Relaxed structures from a DFT study of these cases, among others:
- the reaction GaI2* + F* + HI(g) → GaI3* + HF(g) at the added Ga atom (originally bonded to 6 F) on GaF3(01-12) with one added GaF3 unit
- the reaction GaI3* → GaI3(g) at the added Ga atom (originally bonded to 6 F) on GaF3(01-12) with one added GaF3 unit
- the reaction Ga* + 3 F* → GaF3(g) at the added Ga atom (originally bonded to 6 F) on GaF3(01-12) with one added GaF3 unit
- the reaction Ga* + 3 F* + 3 HI(g) → GaI3(g) + 3 HF(g) at the added Ga atom (originally bonded to 6 F) on GaF3(01-12) with one added GaF3 unit
- the etch reaction GaF3(s) + 3 HI(g) → GaI3(g) + 3 HF(g) of bulk GaF3 (R-3c)
- gaseous GaI3
- the reaction GaI2* + F* + SiI4(g) → GaI3* + SiFI3(g) at the added Ga atom (originally bonded to 6 F) on GaF3(01-12) with one added GaF3 unit
- the reaction Ga* + 3 F* + 3 SiI4(g) → GaI3(g) + 3 SiFI3(g) at the added Ga atom (originally bonded to 6 F) on GaF3(01-12) with one added GaF3 unit

They can include metastable forms and reference structures, such as a clean host or a free molecule. Learned potentials proposed many of the starting structures, and made any amorphous part.

A slab (F144Ga49I3), relaxed in r2SCAN+rVV10 with the first 56 atoms held:
196
Lattice="14.2072 0 0 0.9766 14.1736 0 0 0 32.5" pbc="T T F"
F 6.819 0.623 6
F 13.922 0.623 6
F 3.511 4.167 6.001
F 10.614 4.166 6
F 7.306 7.71 6
F 14.411 7.71 6.001
F 3.999 11.253 6.001
F 11.103 11.253 6
F 2.131 0.551 7.268
F 9.235 0.551 7.268
F 4.355 1.89 7.332
F 11.459 1.89 7.331
F 5.927 4.095 7.269
F 13.031 4.095 7.268
F 1.047 5.433 7.332
F 8.151 5.433 7.331
F 2.62 7.638 7.269
F 9.723 7.638 7.268
F 4.843 8.977 7.332
F 11.947 8.977 7.331
F 6.415 11.182 7.269
F 13.519 11.181 7.269
F 1.536 12.52 7.332
F 8.639 12.52 7.331
Ga 0.254 0.226 7.605
Ga 7.357 0.226 7.605
Ga 4.05 3.77 7.606
Ga 11.153 3.77 7.605
Ga 0.742 7.313 7.606
Ga 7.846 7.313 7.605
Ga 4.538 10.857 7.606
Ga 11.642 10.857 7.605
Ga 3.792 0.278 8.02
Ga 10.896 0.278 8.02
Ga 0.484 3.821 8.02
Ga 7.588 3.821 8.02
Ga 4.28 7.365 8.02
Ga 11.384 7.365 8.02
Ga 0.973 10.908 8.02
Ga 8.076 10.908 8.02
F 7.137 2.047 8.249
F 14.241 2.047 8.249
F 2.252 3.317 8.225
F 9.355 3.317 8.225
F 3.829 5.591 8.25
F 10.933 5.591 8.249
F 6.048 6.86 8.226
F 13.151 6.86 8.225
F 7.626 9.134 8.249
F 14.729 9.134 8.25
F 2.74 10.403 8.226
F 9.844 10.403 8.225
F 4.318 12.678 8.249
F 11.421 12.678 8.249
F 6.536 13.947 8.225
F 13.639 13.947 8.225
F 4.574 3.447 9.465
F 11.674 3.435 9.457
F 1.241 7.013 9.5
F 8.37 6.99 9.465
F 5.073 10.531 9.458
F 12.128 10.561 9.512
F 1.755 14.077 9.458
F 8.852 14.08 9.467
F 3.416 0.883 9.708
F 10.512 0.864 9.712
F 7.209 4.427 9.708
F 14.316 4.423 9.708
F 3.925 7.967 9.713
F 11.004 7.983 9.698
F 7.725 11.516 9.712
F 14.797 11.509 9.702
F 12.862 0.887 10.841
F 11.906 5.777 10.838
F 2.958 11.52 10.819
F 5.762 0.892 10.858
F 1.013 2.243 10.857
F 8.111 2.247 10.87
F 2.465 4.427 10.856
F 9.56 4.431 10.851
F 4.835 5.783 10.876
F 6.271 7.983 10.876
F 13.375 7.967 10.927
F 1.519 9.314 10.901
F 8.609 9.332 10.874
F 10.069 11.526 10.948
F 5.298 12.879 10.867
F 12.391 12.858 10.941
Ga 0.459 0.469 11.206
Ga 7.565 0.47 11.218
Ga 4.266 4.014 11.216
Ga 11.366 4.003 11.202
Ga 8.069 7.556 11.216
Ga 4.752 11.098 11.204
Ga 0.98 7.547 11.299
Ga 11.868 11.082 11.322
Ga 11.615 7.55 11.434
Ga 4.02 0.475 11.477
Ga 11.122 0.469 11.477
Ga 0.72 4.009 11.472
Ga 7.817 4.019 11.472
Ga 4.528 7.558 11.483
Ga 1.214 11.102 11.45
Ga 8.31 11.109 11.484
F 2.21 0.062 11.823
F 9.308 0.064 11.838
F 3.733 2.305 11.839
F 10.825 2.302 11.827
F 6.013 3.598 11.833
F 13.111 3.589 11.816
F 7.528 5.848 11.838
F 2.745 7.096 11.825
F 9.808 7.132 11.822
F 4.23 9.388 11.84
F 13.635 10.641 11.826
F 6.5 10.682 11.814
F 0.905 12.935 11.808
F 8.002 12.94 11.842
F 0.422 5.821 11.853
F 11.314 9.351 11.865
F 0.088 1.127 12.966
F 7.187 1.12 12.984
F 3.901 4.649 12.99
F 10.99 4.64 12.971
F 7.752 8.192 13.008
F 4.395 11.74 12.97
F 0.709 8.093 13.096
F 11.59 11.596 13.14
F 4.552 0.136 13.237
F 11.672 0.152 13.223
F 1.268 3.657 13.226
F 8.348 3.676 13.232
F 12.055 7.14 13.198
F 5.091 7.224 13.239
F 1.806 10.81 13.176
F 8.82 10.757 13.238
F 9.563 1.076 14.441
F 11.984 2.422 14.434
F 13.37 4.562 14.409
F 8.652 5.988 14.434
F 6.751 11.687 14.423
F 13.877 11.729 14.427
F 2.062 13.11 14.354
F 2.474 1.053 14.462
F 4.848 2.442 14.483
F 6.266 4.567 14.489
F 1.607 5.949 14.506
F 3.016 8.155 14.451
F 5.386 9.526 14.511
F 9.119 13.09 14.482
Ga 11.581 4.199 14.643
F 12.385 9.418 14.575
Ga 0.666 0.709 14.651
Ga 7.769 0.714 14.668
Ga 4.456 4.236 14.681
Ga 8.237 7.767 14.712
Ga 4.96 11.327 14.659
F 10.077 8.072 14.812
Ga 1.248 7.767 14.903
Ga 12.129 11.276 14.941
Ga 11.9 7.651 15.017
Ga 1.474 11.375 15.001
Ga 4.267 0.675 15.096
Ga 11.372 0.685 15.066
Ga 0.971 4.224 15.071
Ga 8.08 4.22 15.082
Ga 4.774 7.768 15.09
Ga 8.538 11.322 15.079
F 13.684 7.188 15.2
F 0.864 9.59 15.231
F 9.936 3.76 15.34
F 3.319 10.842 15.314
F 10.343 10.839 15.349
F 13.239 0.23 15.355
F 6.126 0.26 15.372
F 0.498 2.373 15.416
F 7.605 2.385 15.448
F 2.822 3.777 15.4
F 4.3 5.914 15.438
F 6.613 7.289 15.406
F 8.05 9.455 15.421
F 4.785 12.996 15.43
F 11.795 13.078 15.372
F 11.399 5.859 15.452
F 1.339 12.006 16.628
F 3.922 1.225 16.712
F 11.06 1.278 16.679
F 0.529 4.719 16.687
F 7.8 4.831 16.69
F 4.441 8.278 16.731
F 8.156 11.851 16.697
F 11.908 7.978 16.864
I 12.701 11.08 17.641
I 1.406 7.759 17.657
Ga 13.204 8.6 18.14
I 12.423 7.854 20.348

A slab (F144Ga49I3), relaxed in r2SCAN+rVV10 with the first 56 atoms held:
196
Lattice="14.2072 0 0 0.9766 14.1736 0 0 0 32.5" pbc="T T F"
F 6.819 0.623 6
F 13.922 0.623 6
F 3.511 4.167 6.001
F 10.614 4.166 6
F 7.306 7.71 6
F 14.411 7.71 6.001
F 3.999 11.253 6.001
F 11.103 11.253 6
F 2.131 0.551 7.268
F 9.235 0.551 7.268
F 4.355 1.89 7.332
F 11.459 1.89 7.331
F 5.927 4.095 7.269
F 13.031 4.095 7.268
F 1.047 5.433 7.332
F 8.151 5.433 7.331
F 2.62 7.638 7.269
F 9.723 7.638 7.268
F 4.843 8.977 7.332
F 11.947 8.977 7.331
F 6.415 11.182 7.269
F 13.519 11.181 7.269
F 1.536 12.52 7.332
F 8.639 12.52 7.331
Ga 0.254 0.226 7.605
Ga 7.357 0.226 7.605
Ga 4.05 3.77 7.606
Ga 11.153 3.77 7.605
Ga 0.742 7.313 7.606
Ga 7.846 7.313 7.605
Ga 4.538 10.857 7.606
Ga 11.642 10.857 7.605
Ga 3.792 0.278 8.02
Ga 10.896 0.278 8.02
Ga 0.484 3.821 8.02
Ga 7.588 3.821 8.02
Ga 4.28 7.365 8.02
Ga 11.384 7.365 8.02
Ga 0.973 10.908 8.02
Ga 8.076 10.908 8.02
F 7.137 2.047 8.249
F 14.241 2.047 8.249
F 2.252 3.317 8.225
F 9.355 3.317 8.225
F 3.829 5.591 8.25
F 10.933 5.591 8.249
F 6.048 6.86 8.226
F 13.151 6.86 8.225
F 7.626 9.134 8.249
F 14.729 9.134 8.25
F 2.74 10.403 8.226
F 9.844 10.403 8.225
F 4.318 12.678 8.249
F 11.421 12.678 8.249
F 6.536 13.947 8.225
F 13.639 13.947 8.225
F 4.568 3.445 9.467
F 11.676 3.436 9.458
F 1.236 7.012 9.501
F 8.367 6.988 9.458
F 5.077 10.529 9.453
F 12.136 10.569 9.514
F 1.754 14.073 9.463
F 8.854 14.08 9.467
F 3.41 0.884 9.707
F 10.522 0.862 9.715
F 7.208 4.422 9.708
F 14.32 4.407 9.715
F 3.908 7.973 9.705
F 11.021 7.976 9.704
F 7.728 11.519 9.712
F 14.786 11.529 9.693
F 11.911 5.777 10.846
F 6.255 7.978 10.843
F 2.96 11.523 10.799
F 5.763 0.891 10.852
F 12.873 0.881 10.859
F 1.014 2.232 10.887
F 8.111 2.245 10.874
F 2.459 4.417 10.869
F 9.559 4.427 10.85
F 4.821 5.782 10.869
F 13.375 7.975 10.922
F 1.516 9.315 10.897
F 8.605 9.335 10.866
F 5.301 12.88 10.858
F 12.404 12.862 10.94
F 10.075 11.537 10.954
Ga 0.466 0.461 11.213
Ga 7.568 0.469 11.218
Ga 4.265 4.013 11.219
Ga 11.367 4.008 11.205
Ga 8.058 7.558 11.206
Ga 4.757 11.1 11.194
Ga 0.965 7.543 11.301
Ga 11.874 11.087 11.326
Ga 1.216 11.102 11.417
Ga 4.024 0.476 11.471
Ga 11.124 0.47 11.485
Ga 0.715 4.006 11.488
Ga 7.818 4.02 11.476
Ga 4.518 7.561 11.469
Ga 11.613 7.55 11.463
Ga 8.317 11.108 11.483
F 2.216 0.047 11.826
F 9.311 0.061 11.839
F 3.733 2.301 11.844
F 10.827 2.301 11.825
F 6.01 3.595 11.83
F 13.11 3.584 11.829
F 7.52 5.847 11.832
F 2.734 7.103 11.817
F 9.798 7.123 11.797
F 4.223 9.396 11.827
F 6.499 10.69 11.814
F 13.652 10.656 11.84
F 0.929 12.927 11.837
F 8.002 12.939 11.839
F 0.416 5.816 11.858
F 11.312 9.365 11.855
F 0.095 1.074 13.002
F 7.178 1.113 12.983
F 3.893 4.646 12.993
F 10.993 4.633 12.972
F 7.673 8.19 12.97
F 4.386 11.757 12.958
F 0.704 8.09 13.1
F 11.64 11.639 13.139
F 4.554 0.137 13.234
F 11.682 0.169 13.232
F 8.346 3.68 13.234
F 5.051 7.217 13.226
F 12.112 7.158 13.202
F 1.839 10.837 13.151
F 8.831 10.755 13.233
F 1.241 3.639 13.25
F 2.456 1.029 14.425
F 9.553 1.076 14.431
F 10.04 8.13 14.372
F 5.382 9.536 14.417
F 6.777 11.693 14.41
F 4.841 2.445 14.505
F 11.967 2.439 14.458
F 13.372 4.55 14.496
F 6.262 4.575 14.457
F 1.578 5.942 14.475
F 8.652 5.983 14.477
F 2.985 8.141 14.498
F 12.437 9.48 14.465
F 9.118 13.091 14.484
Ga 4.996 11.323 14.626
F 13.947 11.785 14.563
Ga 0.657 0.746 14.7
Ga 7.759 0.709 14.669
Ga 11.557 4.226 14.662
Ga 4.464 4.254 14.684
Ga 8.257 7.786 14.657
F 2.06 13.093 14.693
Ga 1.192 7.726 14.916
Ga 12.142 11.268 14.944
Ga 11.819 7.739 15.031
Ga 1.518 11.301 14.953
Ga 4.262 0.675 15.085
Ga 11.348 0.699 15.073
Ga 0.977 4.236 15.099
Ga 8.069 4.223 15.093
Ga 4.779 7.782 15.074
Ga 8.556 11.309 15.082
F 0.849 9.578 15.198
F 6.621 7.303 15.343
F 13.626 7.252 15.272
F 3.336 10.835 15.295
F 10.356 10.846 15.347
F 6.111 0.258 15.379
F 13.231 0.271 15.4
F 7.589 2.377 15.438
F 9.912 3.75 15.355
F 2.834 3.783 15.395
F 11.351 5.882 15.404
F 8.074 9.451 15.425
F 4.794 12.978 15.415
F 11.811 13.075 15.358
F 0.524 2.393 15.492
F 4.305 5.933 15.451
F 3.843 1.183 16.697
F 11.032 1.27 16.691
F 0.666 4.799 16.727
F 7.712 4.778 16.704
F 11.372 8.178 16.663
F 4.56 8.413 16.689
F 8.169 11.86 16.692
F 1.426 11.499 16.813
I 1.467 7.804 17.664
I 12.523 10.926 17.671
Ga 0.758 10.257 18.127
I 1.611 11.022 20.302

A slab (F144Ga49I3), relaxed in r2SCAN+rVV10 with the first 56 atoms held:
196
Lattice="14.2072 0 0 0.9766 14.1736 0 0 0 32.5" pbc="T T F"
F 6.819 0.623 6
F 13.922 0.623 6
F 3.511 4.167 6.001
F 10.614 4.166 6
F 7.306 7.71 6
F 14.411 7.71 6.001
F 3.999 11.253 6.001
F 11.103 11.253 6
F 2.131 0.551 7.268
F 9.235 0.551 7.268
F 4.355 1.89 7.332
F 11.459 1.89 7.331
F 5.927 4.095 7.269
F 13.031 4.095 7.268
F 1.047 5.433 7.332
F 8.151 5.433 7.331
F 2.62 7.638 7.269
F 9.723 7.638 7.268
F 4.843 8.977 7.332
F 11.947 8.977 7.331
F 6.415 11.182 7.269
F 13.519 11.181 7.269
F 1.536 12.52 7.332
F 8.639 12.52 7.331
Ga 0.254 0.226 7.605
Ga 7.357 0.226 7.605
Ga 4.05 3.77 7.606
Ga 11.153 3.77 7.605
Ga 0.742 7.313 7.606
Ga 7.846 7.313 7.605
Ga 4.538 10.857 7.606
Ga 11.642 10.857 7.605
Ga 3.792 0.278 8.02
Ga 10.896 0.278 8.02
Ga 0.484 3.821 8.02
Ga 7.588 3.821 8.02
Ga 4.28 7.365 8.02
Ga 11.384 7.365 8.02
Ga 0.973 10.908 8.02
Ga 8.076 10.908 8.02
F 7.137 2.047 8.249
F 14.241 2.047 8.249
F 2.252 3.317 8.225
F 9.355 3.317 8.225
F 3.829 5.591 8.25
F 10.933 5.591 8.249
F 6.048 6.86 8.226
F 13.151 6.86 8.225
F 7.626 9.134 8.249
F 14.729 9.134 8.25
F 2.74 10.403 8.226
F 9.844 10.403 8.225
F 4.318 12.678 8.249
F 11.421 12.678 8.249
F 6.536 13.947 8.225
F 13.639 13.947 8.225
F 4.571 3.448 9.465
F 11.681 3.43 9.454
F 1.281 6.981 9.455
F 8.342 7.02 9.506
F 5.058 10.538 9.464
F 12.133 10.558 9.507
F 1.75 14.076 9.465
F 8.853 14.081 9.462
F 3.409 0.884 9.706
F 10.515 0.865 9.712
F 7.213 4.421 9.71
F 14.318 4.425 9.708
F 3.933 7.972 9.714
F 11.001 7.983 9.694
F 7.707 11.515 9.705
F 14.807 11.509 9.709
F 5.755 0.902 10.848
F 9.567 4.423 10.849
F 11.933 5.766 10.825
F 13.378 7.961 10.825
F 2.942 11.521 10.848
F 12.864 0.877 10.85
F 1.005 2.241 10.872
F 8.118 2.247 10.866
F 2.462 4.431 10.856
F 4.816 5.791 10.871
F 6.285 7.991 10.948
F 1.524 9.324 10.863
F 8.605 9.326 10.923
F 10.067 11.52 10.921
F 5.286 12.882 10.872
F 12.39 12.853 10.942
Ga 0.458 0.462 11.216
Ga 7.559 0.477 11.211
Ga 4.27 4.017 11.215
Ga 11.369 4.002 11.197
Ga 0.973 7.553 11.2
Ga 4.743 11.103 11.214
Ga 8.087 7.55 11.312
Ga 11.859 11.076 11.314
Ga 11.634 7.539 11.423
Ga 4.017 0.481 11.475
Ga 11.117 0.465 11.477
Ga 0.72 4.015 11.473
Ga 7.823 4.015 11.478
Ga 4.528 7.566 11.484
Ga 1.208 11.097 11.477
Ga 8.298 11.116 11.464
F 2.208 0.06 11.827
F 9.303 0.063 11.834
F 3.725 2.31 11.836
F 10.834 2.301 11.827
F 6.012 3.594 11.829
F 13.117 3.597 11.824
F 0.435 5.845 11.835
F 2.714 7.135 11.821
F 9.857 7.087 11.817
F 4.208 9.395 11.839
F 13.632 10.636 11.822
F 6.484 10.696 11.82
F 0.913 12.926 11.844
F 7.987 12.953 11.815
F 7.528 5.825 11.857
F 11.34 9.336 11.866
F 0.091 1.103 12.986
F 7.173 1.133 12.974
F 11.002 4.646 12.967
F 3.898 4.653 12.984
F 0.594 8.19 12.969
F 4.344 11.751 12.976
F 7.866 8.085 13.126
F 11.595 11.587 13.132
F 4.544 0.143 13.236
F 11.674 0.151 13.219
F 1.26 3.668 13.229
F 8.362 3.67 13.238
F 12.208 7.134 13.165
F 5.058 7.218 13.233
F 1.735 10.757 13.242
F 8.822 10.833 13.198
F 9.558 1.099 14.413
F 11.984 2.421 14.427
F 13.38 4.557 14.436
F 1.61 5.97 14.449
F 2.998 8.145 14.398
F 6.705 11.767 14.395
F 2.452 1.024 14.458
F 4.843 2.451 14.469
F 6.274 4.573 14.473
F 8.695 5.967 14.511
F 5.324 9.562 14.475
F 13.854 11.617 14.514
F 2.009 13.065 14.499
F 9.118 13.123 14.465
Ga 11.578 4.195 14.638
Ga 1.223 7.769 14.632
F 10.184 8.116 14.612
F 12.459 9.42 14.589
Ga 0.649 0.691 14.679
Ga 7.761 0.741 14.659
Ga 4.469 4.251 14.675
Ga 4.926 11.355 14.662
Ga 8.34 7.769 14.946
Ga 11.968 7.648 14.975
Ga 12.064 11.261 14.95
Ga 8.488 11.371 15.029
Ga 4.26 0.69 15.092
Ga 11.35 0.69 15.057
Ga 0.981 4.216 15.078
Ga 8.086 4.238 15.091
Ga 4.779 7.779 15.077
Ga 1.438 11.292 15.102
F 7.933 9.568 15.247
F 13.79 7.232 15.293
F 10.283 10.792 15.277
F 11.779 13.078 15.333
F 13.212 0.239 15.376
F 6.119 0.277 15.369
F 0.501 2.372 15.434
F 2.826 3.777 15.373
F 9.948 3.769 15.372
F 4.286 5.921 15.428
F 11.433 5.874 15.409
F 6.576 7.286 15.356
F 1.016 9.412 15.444
F 3.295 10.88 15.376
F 4.76 13.019 15.446
F 7.609 2.397 15.451
F 3.909 1.258 16.701
F 11.029 1.277 16.669
F 0.611 4.807 16.674
F 7.734 4.772 16.719
F 4.385 8.325 16.687
F 1.125 11.834 16.735
F 8.186 11.879 16.676
F 11.929 7.918 16.82
I 8.765 7.756 17.702
I 12.288 11.031 17.705
Ga 11.059 8.819 18.244
I 11.746 8.066 20.487

A slab (F144Ga49I3), relaxed in r2SCAN+rVV10 with the first 56 atoms held:
196
Lattice="14.2072 0 0 0.9766 14.1736 0 0 0 32.5" pbc="T T F"
F 6.819 0.623 6
F 13.922 0.623 6
F 3.511 4.167 6.001
F 10.614 4.166 6
F 7.306 7.71 6
F 14.411 7.71 6.001
F 3.999 11.253 6.001
F 11.103 11.253 6
F 2.131 0.551 7.268
F 9.235 0.551 7.268
F 4.355 1.89 7.332
F 11.459 1.89 7.331
F 5.927 4.095 7.269
F 13.031 4.095 7.268
F 1.047 5.433 7.332
F 8.151 5.433 7.331
F 2.62 7.638 7.269
F 9.723 7.638 7.268
F 4.843 8.977 7.332
F 11.947 8.977 7.331
F 6.415 11.182 7.269
F 13.519 11.181 7.269
F 1.536 12.52 7.332
F 8.639 12.52 7.331
Ga 0.254 0.226 7.605
Ga 7.357 0.226 7.605
Ga 4.05 3.77 7.606
Ga 11.153 3.77 7.605
Ga 0.742 7.313 7.606
Ga 7.846 7.313 7.605
Ga 4.538 10.857 7.606
Ga 11.642 10.857 7.605
Ga 3.792 0.278 8.02
Ga 10.896 0.278 8.02
Ga 0.484 3.821 8.02
Ga 7.588 3.821 8.02
Ga 4.28 7.365 8.02
Ga 11.384 7.365 8.02
Ga 0.973 10.908 8.02
Ga 8.076 10.908 8.02
F 7.137 2.047 8.249
F 14.241 2.047 8.249
F 2.252 3.317 8.225
F 9.355 3.317 8.225
F 3.829 5.591 8.25
F 10.933 5.591 8.249
F 6.048 6.86 8.226
F 13.151 6.86 8.225
F 7.626 9.134 8.249
F 14.729 9.134 8.25
F 2.74 10.403 8.226
F 9.844 10.403 8.225
F 4.318 12.678 8.249
F 11.421 12.678 8.249
F 6.536 13.947 8.225
F 13.639 13.947 8.225
F 4.571 3.446 9.466
F 11.677 3.435 9.456
F 1.237 7.016 9.502
F 8.37 6.986 9.459
F 5.075 10.53 9.455
F 12.139 10.559 9.501
F 1.759 14.074 9.456
F 8.852 14.079 9.468
F 3.416 0.885 9.708
F 10.515 0.865 9.712
F 7.206 4.422 9.708
F 14.319 4.417 9.711
F 3.914 7.97 9.709
F 11.015 7.972 9.705
F 7.724 11.515 9.713
F 14.801 11.512 9.704
F 12.868 0.886 10.844
F 9.558 4.426 10.847
F 11.905 5.777 10.846
F 2.961 11.522 10.819
F 5.766 0.891 10.86
F 1.017 2.241 10.865
F 8.11 2.244 10.876
F 2.463 4.422 10.865
F 4.827 5.782 10.874
F 6.26 7.977 10.851
F 13.373 7.972 10.932
F 1.517 9.318 10.915
F 8.606 9.333 10.869
F 10.068 11.531 10.931
F 5.302 12.881 10.859
F 12.4 12.862 10.921
Ga 0.464 0.469 11.2
Ga 7.569 0.466 11.221
Ga 4.266 4.013 11.218
Ga 11.366 4.004 11.2
Ga 8.06 7.556 11.205
Ga 4.757 11.1 11.198
Ga 0.97 7.547 11.302
Ga 11.869 11.086 11.299
Ga 4.023 0.475 11.474
Ga 11.126 0.467 11.479
Ga 0.717 4.01 11.481
Ga 7.817 4.019 11.474
Ga 4.52 7.56 11.475
Ga 11.612 7.55 11.462
Ga 1.217 11.106 11.455
Ga 8.317 11.106 11.486
F 2.213 0.058 11.824
F 9.313 0.059 11.839
F 3.736 2.302 11.844
F 10.828 2.298 11.823
F 6.011 3.597 11.835
F 13.111 3.587 11.822
F 7.523 5.847 11.834
F 2.738 7.1 11.822
F 9.796 7.133 11.815
F 4.231 9.392 11.836
F 11.306 9.366 11.844
F 6.503 10.686 11.816
F 13.636 10.655 11.831
F 0.917 12.94 11.822
F 8.006 12.936 11.846
F 0.419 5.819 11.857
F 0.087 1.12 12.967
F 7.192 1.109 12.992
F 3.898 4.645 12.994
F 10.985 4.629 12.965
F 7.688 8.197 12.977
F 4.404 11.754 12.961
F 0.707 8.089 13.101
F 11.586 11.649 13.103
F 4.561 0.136 13.234
F 11.67 0.144 13.228
F 1.251 3.655 13.242
F 8.343 3.674 13.234
F 12.073 7.148 13.211
F 5.061 7.22 13.235
F 1.821 10.849 13.186
F 8.839 10.752 13.24
F 2.478 1.07 14.417
F 11.975 2.417 14.426
F 12.378 9.443 14.428
F 6.776 11.678 14.429
F 13.923 11.787 14.403
F 9.565 1.05 14.462
F 4.851 2.445 14.507
F 6.264 4.571 14.489
F 13.368 4.554 14.463
F 1.59 5.953 14.502
F 8.641 5.981 14.452
F 10.043 8.108 14.524
F 2.992 8.16 14.484
F 5.387 9.526 14.465
F 2.085 13.124 14.505
F 9.126 13.082 14.496
Ga 0.676 0.756 14.65
Ga 11.568 4.197 14.641
Ga 4.987 11.322 14.637
Ga 7.767 0.702 14.679
Ga 4.459 4.247 14.686
Ga 8.226 7.772 14.665
Ga 1.214 7.753 14.914
Ga 12.15 11.278 14.868
Ga 1.472 11.373 15.021
Ga 4.266 0.675 15.085
Ga 11.373 0.672 15.078
Ga 0.973 4.238 15.092
Ga 8.078 4.215 15.09
Ga 11.841 7.721 15.053
Ga 4.766 7.776 15.085
Ga 8.573 11.304 15.092
F 13.64 7.226 15.225
F 0.812 9.601 15.185
F 9.925 3.742 15.343
F 3.326 10.84 15.286
F 6.118 0.256 15.382
F 13.258 0.255 15.357
F 7.6 2.376 15.446
F 2.828 3.782 15.4
F 4.294 5.926 15.445
F 11.348 5.866 15.394
F 6.608 7.293 15.374
F 8.078 9.441 15.432
F 10.388 10.859 15.37
F 4.788 12.985 15.416
F 11.864 13.049 15.41
F 0.517 2.391 15.459
F 12.795 10.831 16.599
F 3.856 1.183 16.7
F 11.09 1.294 16.682
F 0.601 4.757 16.718
F 7.783 4.807 16.702
F 4.505 8.341 16.717
F 8.166 11.833 16.703
I 11.485 8.164 17.592
I 1.333 11.933 17.553
I 1.376 7.853 17.659
Ga 13.776 9.75 17.843
F 13.405 10.163 19.493
